Computed values

Q: What does transition-state theory on r2SCAN+rVV10 give for HfCl4 adsorbed on a full inhibitor layer of ethanol (bound by EtOH → C2H5O* + ½ H2; 5.7 per nm²), less one molecule per cell, on bare Ru(0001) (1.57 nm² cell) (remark: not checked against measurements; the inhibitors move aside, over an unknown barrier; with estimated vibrations)?
A: The Arrhenius E_des for intact molecular desorption at 250 °C is 2.66 eV, the log10(ν_des / s⁻¹) for desorption of the intact molecule at 250 °C is 17.6, the base-10 logarithm of the rate constant for desorption of the intact molecule in s⁻¹ at 150 °C is -14.1, the base-10 logarithm of the rate constant for desorption of the intact molecule in s⁻¹ at 250 °C is -8.0 and the base-10 logarithm of the rate constant for desorption of the intact molecule in s⁻¹ at 350 °C is -3.9.

Q: What does transition-state theory on r2SCAN+rVV10 give for butyltrihydroxysilane adsorbed on amorphous SiO2 surface bearing 4.1 OH groups per nm² (1.45 nm² supercell) (remark: not checked against measurements; one patch of a glass that a learned potential made; the slab has a lower form)?
A: The Arrhenius E_des for intact molecular desorption at 250 °C is 1.28 eV, the log10(ν_des / s⁻¹) for desorption of the intact molecule at 250 °C is 20.2, the base-10 logarithm of the rate constant for desorption of the intact molecule in s⁻¹ at 150 °C is 4.9, the base-10 logarithm of the rate constant for desorption of the intact molecule in s⁻¹ at 250 °C is 7.9, the base-10 logarithm of the rate constant for desorption of the intact molecule in s⁻¹ at 350 °C is 9.8 and the base-10 logarithm of the rate constant for desorption of the intact molecule in s⁻¹ at 450 °C is 11.2.

Q: What does transition-state theory on optB88-vdW//r2SCAN+rVV10 give for HfCl4 adsorbed on a full inhibitor layer of 1-hexene (bound by BuCHCH2 → C6H11* + ½ H2; 3.4 per nm²), less one molecule per cell, on clean W(110) surface (1.48 nm² supercell) (remark: not checked against measurements; it binds more strongly between the inhibitors; rates may be too high at low temperature; with estimated vibrations)?
A: The Arrhenius E_des for intact molecular desorption at 250 °C is 0.65 eV, the base-10 logarithm of the rate constant for desorption of the intact molecule in s⁻¹ at 150 °C is 8.7, the base-10 logarithm of the rate constant for desorption of the intact molecule in s⁻¹ at 250 °C is 10.2 and the base-10 logarithm of the rate constant for desorption of the intact molecule in s⁻¹ at 350 °C is 11.2.

Q: What does transition-state theory on HSE06-D3(BJ)//r2SCAN+rVV10 give for bis(cyclopentadienyl)dimethylhafnium adsorbed on β-phase Si3N4(0001) covered by 6.0 OH and 6.0 NH per nm² (1.50 nm² supercell) (remark: not checked against measurements; the slab has a lower form)?
A: The Arrhenius E_des for intact molecular desorption at 250 °C is 0.65 eV, the base-10 logarithm of the rate constant for desorption of the intact molecule in s⁻¹ at 150 °C is 9.8, the base-10 logarithm of the rate constant for desorption of the intact molecule in s⁻¹ at 250 °C is 11.3, the base-10 logarithm of the rate constant for desorption of the intact molecule in s⁻¹ at 350 °C is 12.3 and the base-10 logarithm of the rate constant for desorption of the intact molecule in s⁻¹ at 450 °C is 13.0.